Calculated properties

SCAN+rVV10 predicts that MoRu4Al3 (space group Cmmm) (Cmmm order with 42% unlike pairs) (remark: doubtful: it includes the strain energy of another functional's geometry) has a ΔEf of -0.74 eV per atom.